Within PET-MAD-S 1.6 (machine-learned potential), Sr substituting for La in La2ScPd4Sb3 (C222) (1 in 6) is found to have a substitution energy E_sub of 0.55 eV.
A neutral vacancy on the tellurium sublattice (V_Te) (site 4 of 6) in Cd₂ZnTe₃ (Pm) (24-atom cell) was studied in HSE12, where its calculated maximum gap around the Fermi energy equals 1.598 eV and its calculated highest occupied to lowest unoccupied eigenvalue gap equals 1.598 eV.
Within HSE06, YPd₃Au₄ (100) (I4/mmm) (8.1 Å film) (remark: doubtful) is found to have a DOS within ~0.2 eV of EF of 0.253 states/eV per atom.
Within PBEsol, SrPb₃Ti₂O₈ (Amm2) is found to have a mean atomic volume of 13.7 A^3/atom.
The (0001) surface of Cu3Zn (P63/mmc) (8.4 Å film) was studied in r2SCAN, where its mean nearest-neighbour distance equals 2.536 angstrom, its distance between the top and bottom atomic planes of the slab equals 6.468 angstrom and its minimum distance between any two atoms equals 2.526 angstrom.
Within HSE06+D3(BJ), ZrVSnSe6 (Cm) (remark: doubtful: it includes the strain energy of another functional's geometry) is found to have an E_form of -0.87 eV atom⁻¹.
Tellurium substituting for iodine (Te_I) (4-fold site) in EuI₂ (P2₁/c) (1 in 16) was studied in PBEsol, where its net spin magnetic moment per cell equals 55 μB and its largest single-site spin moment (m_max) equals 6.868 μB.
Within r2SCAN, Y₈IrZn₂ (C2/m) is found to have a DOS within ~0.4 eV of EF of 0.773 states/eV per atom.
AlGa₅Si₆P₆ (Cm) was studied in BEEF-vdW, where its E_form equals -0.28 eV atom⁻¹.
Within TASK, the (11-20) surface of Mg2Pb2SnS5 (R-3m) (7.9 Å film) is found to have an electron affinity of 2.39 eV.
Platinum substituting for palladium (Pt_Pd) (next to 4 Cr and 8 Pd) in CrPd₆Ga (P4/mmm) (1 in 24) was studied in PBEsol, where its unit cell dimension a equals 3.852 angstrom, its unit cell dimension c equals 7.674 angstrom, its mean dopant–neighbour distance over the 12 closest atoms equals 2.710 angstrom and its volume change per atom equals 0.061 %.
Zr₂Ni₁₂Si₇ (P3̄) was studied in HSE06, where its DOS within ~0.4 eV of EF equals 0.349 states/eV per atom.
Within WC, a (101̄0)-cut slab of Zr₆Ga₂Al (about 13 Å thick (on the ordered crystal's own axes)) is found to have a work function φ of 3.23 eV.
Within AM05, lead substituting for aluminum (Pb_Al) in orthorhombic YAlO₃ (1 in 8) is found to have a calculated highest occupied to lowest unoccupied eigenvalue gap of 0.182 eV.
Within HSE12s, CuCd₂GaTe₂S₂ (C2) is found to have a calculated bandgap energy of 1.69 eV.
Within r²SCAN+rVV10, W₂O₃Br₄ (C2/m) is found to have an E_form of -1.50 eV atom⁻¹.